Simulation summary

We ran RPBE//r²SCAN+rVV10 on the reaction SiH3Cl(g) → SiH3* + Cl* (dissociative adsorption) at neighbouring atoms of two dimers in one row (bare Ge and bare Ge) on Si(001)-(2×1):H surface, apart from the reacting sites (2.36 nm² cell) (remark: not checked against measurements) and found that its energy of adsorption before reaction, with negative values for bound states is 0.06 eV and its reaction energy relative to the separated reactants is -1.33 eV. When an In atom (neighbours O at 2.06, 2.07, 2.08, 2.18 and 2.28 Å; nearest metal Ga at 3.27 Å; 4.31 Å from the defect) at an O vacancy (charge +1; the missing O was bonded to 2 In and 2 Zn; nearest metals Zn at 2.0 Å, In at 2.1 Å, In at 2.4 Å, Zn at 2.8 Å and In at 3.4 Å) in In-Ga-Zn oxide (amorphous, 2:1:3 metal atomic ratio) is calculated with HSE06 on r²SCAN geometries (remark: not checked against measurements; a learned potential made the glass; it may ionize in a larger cell; this method's Ga and In couplings were 30 to 70% too small in two measured radicals; the isotropic part lacks core polarization; this form is never the stable one in HSE06), the isotropic ¹¹⁵In HFCC is 116 MHz, the smallest-magnitude principal value of the ¹¹⁵In hyperfine tensor is 115 MHz, the intermediate-magnitude principal value of the ¹¹⁵In hyperfine tensor is 115 MHz and the ¹¹⁵In hyperfine interaction along the principal axis of strongest coupling is 117 MHz. We ran ωB97M-V//PBE0-D3(BJ) on the gas-phase reaction LaCl3(CO) → LaCl3 + CO (remark: not checked against measurements) and found that its bond dissociation enthalpy at 298 K is 42.8 kJ/mol, its ΔGr at 298 K and 1 bar is 3 kJ/mol, its ΔGr at 500 K and 1 bar is -25 kJ/mol and its ΔGr at 700 K and 1 bar is -53 kJ/mol. When gaseous OsBr3⁻ (quintet, anion of: osmium tribromide) is calculated with ωB97X-D3(BJ), the net atomic charge of osmium in the Hirshfeld scheme is 0.05 e, the Hirshfeld partial charge on each bromine atom is -0.35 e, the Os Hirshfeld spin population is 3.21 and the integrated spin density on each Br atom (Hirshfeld partitioning) is 0.27. We ran r²SCAN+rVV10 on the etch step *RuF3 + *F → RuF4(g) (the Ru is an adatom, and takes F from the terrace) on Ru(0001) + 8.9 F nm⁻² (terrace) (1.01 nm² cell) (remark: not checked against measurements; the open-shell product is less sure; the path was followed in a higher electronic state) and found that its highest overall barrier between any state and a later state, with the desorption step counted is 3.48 eV. When SiMe3(NEt2) adsorbed on hydroxylated α-Al2O3(0001), with 15.3 bridging OH per nm² (coverage 0.73 per nm², intact) is calculated with r²SCAN+rVV10, the net atoms-in-molecules (Bader) charge on the adsorbate is 0.01 e and the shift in the local vacuum level above the surface upon adsorption is -0.05 eV. We ran r2SCAN on an O atom (bonded to 2 Ga and 1 Zn; 2.72 Å from the defect) at an O vacancy holding two H (charge 0; as two H on metals; the missing O was bonded to 1 In and 2 Ga; nearest metals Ga at 1.8 Å, In at 2.1 Å, Ga at 2.5 Å, Zn at 3.3 Å and Ga at 3.4 Å) in In-Ga-Zn oxide (amorphous, 2:3:1 metal atomic ratio) (remark: such values missed their lab check; a learned potential made the glass) and found that its ¹⁷O C_Q is 5.58 MHz and its ηQ is 0.51. When a tin-for-gallium substitution (Sn_Ga) in monoclinic Ga2O3 (on the 4i site with 6 O neighbours at a mean 2.00 Å, in the growth that favours it most, with chemical potentials relative to the elements of 0 eV for Sn and -1.01 eV for Ga) is calculated with r²SCAN with HSE06 band edges + a hydrogenic model with r²SCAN's band mass (remark: not checked against measurements), the E_f(q = 0, EF = E_VBM) is 1.22 eV. When chlorine in an interstitial position (Cl_i) in zinc-blende GaAs (with the pure elements as reservoirs) is calculated with rev-vdW-DF2 with HSE06 band edges (remark: a lower state may be missing; not checked against measurements), the defect formation energy E^f for a mid-gap Fermi level is 1.54 eV and the equilibrium charge state for a mid-gap Fermi level is 1 e. We ran LAK on r²SCAN geometries on a Zn atom (bonded to 3 O; 2.60 Å from the defect) at interstitial H (charge -1; as a hydroxyl; nearest metals In at 2.5 Å, Zn at 2.6 Å, In at 2.8 Å, Zn at 2.8 Å and Zn at 2.8 Å) in amorphous InGaZnO4 with a low mass density of 4.75 g cm⁻³ (remark: such values missed their lab check; a learned potential made the glass; metals trap two of the electrons, and in HSE06 such forms are almost never as stable as charge +1; includes a lasting rearrangement of the glass) and found that its QCC C_Q for Zn-67 is 25.9 MHz. When a carbon-for-oxygen substitution (C_O) in bixbyite In2O3 (charge -1, 1 unpaired electron, no free-carrier scattering, 1e20 defects/cm³) is calculated with PBEsol (partly with r²SCAN force constants) + T-matrix and Boltzmann transport (remark: the same calculation in r2SCAN missed its lab check on dopants that give free carriers; the defect's scattering is probably a little low; leaves out scattering by the defect's spin or reorientation; the change in the bonds probably reaches beyond the atoms calculated), the lattice thermal conductivity (LTC) at T = 200 K is 18.3 W/(m·K), the lattice thermal conductivity (LTC) at T = 400 K is 8.47 W/(m·K) and the lattice thermal conductivity (LTC) at T = 600 K is 5.76 W/(m·K). When a carbon-for-oxygen substitution (C_O) in monoclinic HfO2 (on the O site with 3 Hf neighbours at a mean 2.08 Å, net spin 1 μB at charge +1 and 0 μB at charge 0, in a metastable form at charge 0) is calculated with HSE06 (remark: it has rearranged away from the named sites; one charge is never the lowest (negative U); the carrier changes its orbital on the way; the host also self-traps holes; from an extrapolated curve; such barriers missed their lab check, and real ones can be far lower), the Eb,p (classical, CC diagram, q = 0 before capture) is 1.09 eV. When the reaction Ru(chd)(CO)3 → RuC9H8O3* (in which its Ru-C bond parts; Ru(chd)(CO)3 = tricarbonyl(1,3-cyclohexadiene)ruthenium) on pristine Pt(111) (1.07 nm² cell) is calculated with r²SCAN+rVV10 (remark: its electronic state is in doubt; the saddle may be that of another motion), the Bader atomic charge of the Pt atom taking part in the reaction, at the transition state is -0.06 e, the Bader atomic charge of the Ru atom taking part in the reaction, at the transition state is 0.84 e and the Bader atomic charge of the O atom taking part in the reaction, at the transition state is -1.20 e. When one K atom on freestanding graphene with a single C vacancy surrounded by 3 substitutional N atoms in place of its rim atoms is calculated with r²SCAN+rVV10 (remark: this method missed its lab check), the E_bind at the most favourable binding site, free-atom reference, positive when bound is 3.49 eV, the energy of the transition state for crossing the sheet, with the free atom as zero is 4.74 eV, the most favourable site energy per K atom relative to bulk K is -2.57 eV, the transition-state energy for passing through the sheet, relative to bulk K is 5.66 eV, the relative energy of the deepest site (zero: adatom on pristine sheet) is -2.03 eV and the energy at the top of the pass-through path measured from the adatom state on the pristine monolayer is 6.20 eV. We ran r²SCAN+rVV10 on individual Na atom on free-standing graphene with a pore-6 defect (six atoms of one ring removed) and 6 N substitutionals on the rim sites (remark: this method missed its lab check) and found that its E_bind at the most favourable binding site, free-atom reference, positive when bound is 4.59 eV, its most favourable site energy per Na atom relative to bulk Na is -3.46 eV and its relative energy of the deepest site (zero: adatom on pristine sheet) is -3.67 eV. We ran r²SCAN+rVV10 on the etch step *AlCl2 + *Cl → AlCl3(g) (the Al is an adatom, and takes Cl from the terrace) on Al(111) + 3.6 Cl nm⁻² (terrace) (1.10 nm² cell) and found that its Al-Cl separation at the saddle point (bond formed in the reaction) is 3.12 Å and its minimum possible magnitude of the TS imaginary frequency is 114 cm⁻¹. We ran HSE06 on r²SCAN geometries on an O atom (neighbours Ga at 1.81 Å (which has 3 O), Ga at 1.89 Å (4 O), In at 2.36 Å (6 O); 2.26 Å from the defect) at an O vacancy (charge +1; the missing O was bonded to 3 Ga; nearest metals Ga at 1.7 Å, Ga at 1.9 Å, Ga at 2.3 Å, In at 3.5 Å and Ga at 3.7 Å) in amorphous indium gallium oxide with an atomic In:Ga ratio of 1:5 (remark: a learned potential made the glass; this form is never the stable one in HSE06) and found that its s-orbital spin population in the atom's PAW sphere is 0.004 electrons and its p-orbital spin population in the atom's PAW sphere is 0.083 electrons. We ran r²SCAN+rVV10 on the ligand transfer O* + TiF4 → O-TiF3* + F*, which hands F to a top Mo atom (originally bonded to 6 O) on bare α-MoO3(010) (1.29 nm² cell) (remark: the slab may be too thin) and found that its F-Mo separation at the saddle point (bond formed in the reaction) is 1.93 Å, its Ti-O separation at the saddle point (bond formed in the reaction) is 1.84 Å, its Ti-F separation at the saddle point (bond broken in the reaction) is 2.84 Å and its minimum possible magnitude of the TS imaginary frequency is 37 cm⁻¹. When a rutile TiO2 supercell (8 formula units) with 1 Al substituting for Ti and 1 F for O (lowest arrangement found, (101) film clamped to the lattice of SnO2, space group P1, the ideal rutile cell's axes) is calculated with r²SCAN+rVV10 (remark: not checked against measurements; for one orientation of the dopants; undoped rutile TiO2 comes out much too soft; includes local shifts around the defects), the site-averaged Ti polar displacement δa is 0.099 Å, the average polar displacement of Ti along b is 0.012 Å and the c component of the average Ti polar displacement is 0.095 Å. We ran r²SCAN on r²SCAN+rVV10 geometries on an O atom (bonded to Mo, and to Rh of the surface; one of 2 alike) of intact adsorbed MoO2Cl2 on bare Rh(111) (coverage 1.01 per nm²) (remark: at best metastable, as a reacted form is lower) and found that its Bader charge on O in the ground state is -0.84 e, its Q_Bader of O (final state, incl. core-hole charge) is -0.62 e, its adsorbate Bader electron gain in the core-hole state (overstates charge transfer) is 0.83 and its max–min spread in initial-state O 1s chemical shifts among like atoms is 0.07 eV. When the gas-phase reaction PbH4 → PbH2 + H2 is calculated with PBE0-D3(BJ) (remark: not checked against measurements), the enthalpy of reaction at 298 K is -10.6 kJ/mol and the reaction entropy ΔSr (298 K, 1 bar) is 130 J/(mol K). We ran HSE06+rVV10 on r²SCAN+rVV10 geometries on one Sn atom on free-standing monolayer 1H-WSe2 with one W vacancy (remark: not checked against measurements; a trap on the path costs more to leave; from below, a trap on the path costs more to leave; assumes that the spin changes freely; leaving the opening costs more) and found that its through-sheet diffusion barrier from above, starting at the landing site is 0.65 eV and its penetration barrier from below, relative to the landing site is 0.64 eV. When gaseous MoCl4(NMe2) (name: tetrachloro(dimethylamido)molybdenum) is calculated with r²SCAN-D4//ωB97X-D3(BJ) (remark: not checked against measurements), the vertical ionization energy is 8.15 eV, the adiabatic IP is 8.03 eV, the vertical electron affinity (VEA) is 2.95 eV, the EA_ad is 3.26 eV and the anion vertical electron detachment energy (VEDE) is 3.35 eV. We ran HSE06 on r²SCAN geometries on a Ga atom (neighbours O at 1.83, 1.85, 1.86 and 1.92 Å; nearest metal Zn at 3.08 Å; 4.72 Å from the defect) at an O vacancy (charge +1; the missing O was bonded to 2 In and 1 Ga; nearest metals In at 1.6 Å, In at 2.3 Å, Ga at 2.8 Å, Zn at 3.3 Å and Ga at 3.4 Å) in In-Ga-Zn oxide (amorphous, 1:3:2 metal atomic ratio) (remark: not checked against measurements; a learned potential made the glass; this method's Ga and In couplings were 30 to 70% too small in two measured radicals; the isotropic part lacks core polarization; this form is never the stable one in HSE06) and found that its isotropic hyperfine parameter for ⁶⁹Ga is 42.1 MHz, its gallium-69 principal hyperfine value of least magnitude is 40.2 MHz, its ⁶⁹Ga hyperfine principal value (intermediate in magnitude) is 40.4 MHz and its largest-magnitude principal value of the ⁶⁹Ga hyperfine tensor is 45.7 MHz. When the coincidence interface of RuAl(110) with Ta-terminated WC-type TaN(0001) (matched at 6:10 surface cells, rotated by 24.7°, TaN strained by 1.6% and -0.5%) is calculated with r2SCAN (remark: not checked against measurements; an idealized interface), the cleavage work within the RuAl film or substrate, leaving its interfacial layer attached is 4.23 J/m^2. We ran r²SCAN+rVV10 on the reaction Si-CH3 + H2 → Si-H + CH4 of one molecule with one Si-CH3 bond in methylated silica glass (SiCOH) with three Si atoms for every two methyl groups (simulation cell Si27C18O45H54) (at one 1.83 Å bond picked for a low transition state, with the attacked Si bonded to 3 O and 1 C, and the leaving C to 3 H and 1 Si at angles of 110°, 111° and 113° to the bond, at the transition state) (remark: the glass is a bond-switching model; other bonds change too) and found that its Bader atomic charge Q of the attacked silicon centre is 3.19 e, its partial charge (Bader) on the leaving C is -0.54 e, its Bader charge of the molecule-derived attacking H is -0.50 e and its Bader charge on the transferred H atom is 0.12 e. We ran B2GP-PLYP-D3(BJ)//ωB97X-D3(BJ) on the gas-phase dissociative ionization e⁻ + AlCl(NEt2) → AlCl⁺ + NEt2 + 2 e⁻ (remark: not checked against measurements) and found that its 0 K thermochemical threshold energy is 11.05 eV. We ran r²SCAN+rVV10 on P42/nmc-phase HfO2 whose cation sites are 6.25% Gd and whose anion sites are 3.12% F (stress-free, one quasi-random Hf30Gd2O62F2 cell) (remark: the tetragonal cell is distorted, and is tetragonal only on average) and found that its mean Born dynamical charge of Gd is 4.01 e, its mean Born dynamical charge of Hf is 5.21 e, its mean Born dynamical charge of O is -2.60 e and its mean Born dynamical charge of F is -1.57 e. We ran B2GP-PLYP-D3(BJ)//ωB97X-D3(BJ) on the gas-phase electron-impact dissociative ionization e + BCl3(NH3) → BCl3⁺ + NH3 + 2e (remark: not checked against measurements) and found that its 0 K thermochemical threshold energy is 12.37 eV. When an ordered monolayer of the phosphonic acid C18H39O3P (R-PO(OH)2 → RPO3H* + ½ H2, R = octadecyl) on clean molybdenum (110) surface (4.77 molecules per nm², 1 per cell) is calculated with optB88-vdW on rev-vdW-DF2 geometries (remark: not checked against measurements), the SAM formation energy per molecule vs the unfunctionalized surface and gas-phase precursor (negative if exothermic) is -5.06 eV. We ran r²SCAN+rVV10 on the reaction RuCpEt(CO)2 → Ru(C5H5)Et(CO)* + CO (RuCpEt(CO)2 = dicarbonyl(cyclopentadienyl)(ethyl)ruthenium) on AlN(0001) with every outermost Al atom capped, 75% by NH2 and 25% by NH3 (1.00 nm² cell) (remark: the polar slab has an unscreened field) and found that its Bader atomic charge of the N atom taking part in the reaction, at the transition state is -1.53 e, its Bader atomic charge of the Ru atom taking part in the reaction, at the transition state is 0.79 e and its Bader atomic charge of the C atom taking part in the reaction, at the transition state is 1.14 e. When the gas-phase reaction Rh(EtCp)(CO)2 → Rh(EtCp)(CO) + CO is calculated with CCSD(T)//PBE0-D3(BJ) (remark: not checked against measurements; a ground state's spin is unsure), the enthalpy of reaction at 298 K is 222.5 kJ/mol.